Calculated properties

Task: estimate the r2SCAN+U result for VP2O7 in P21 (remark: the magnetic order is undecided).
Answer: largest atomic moment 0.82 μB, magnetisation 0.09 T and lead of parallel spins over the best other order 0.0 meV per magnetic atom

Task: estimate the r2SCAN result for cubic MnAs in Fm3̄m.
Answer: largest atomic moment 3.99 μB, magnetisation 1.30 T, size of the spin polarisation at Fermi level 64 % and lead of parallel spins over the best other order 42 meV per magnetic atom
When MnAs (NiAs type, P63/mmc) is measured, the ordered moment is 3.4 μB (for Mn). When MnAs (P63/mmc) is measured, the saturation magnetisation is 0.842 T (298 K).

Task: estimate the r2SCAN result for tetragonal Sc₂TiAl₆ in I4₁/amd (remark: the magnetic order is undecided).
Answer: largest atomic moment 0.51 μB, magnetisation 0.00 T, size of the spin polarisation at Fermi level 0.00 % and lead of parallel spins over the best other order -3 meV per magnetic atom

Q: What does r2SCAN+U give for CaLa2Co2Si3O12 in I41/acd (remark: the magnetic order is undecided)?
A: The largest atomic moment is 2.64 μB, the magnetisation is 0.00 T and the lead of parallel spins over the best other order is -1 meV per magnetic atom.

Task: estimate the r2SCAN+rVV10 result for orthorhombic Cu₂ReCl₆ in Pnn2.
Answer: largest atomic moment 1.72 μB, magnetisation 0.00 T and lead of parallel spins over the best other order -23.6 meV per magnetic atom

Task: estimate the r2SCAN result for tetragonal Ti₈Mn₂Fe₃Ir₃Pb₂ in I4/mmm.
Answer: largest atomic moment 4.04 μB, magnetisation 0.30 T, size of the spin polarisation at Fermi level 29 % and lead of parallel spins over the best other order 9 meV per magnetic atom

Task: estimate the r2SCAN result for Li31MnO8Cl16 in P4mm.
Answer: largest atomic moment 4.10 μB and magnetisation 0.09 T

Task: estimate the r2SCAN result for NiSc8In22TcS48 in R3 (remark: the magnetic order is undecided).
Answer: largest atomic moment 1.95 μB, magnetisation 0.00 T and lead of parallel spins over the best other order -45 meV per magnetic atom